Simulation summary

formula; symmetry; case; method; result
LaYBr3Cl3; P-6; +1.5% biaxial strain in the (0001) plane; PBE; "ΔE vs. the undeformed cell 0.447 meV atom⁻¹; mean biaxial stress (tension positive) 0.220 GPa"
PtNiGeSi; Pmn2₁, No. 31; [100], [010] shear strain component = +2.25%; PET-OMat-S (machine-learned potential); "ΔE vs. the undeformed cell 1.507 meV atom⁻¹; shear stress 1.483 GPa"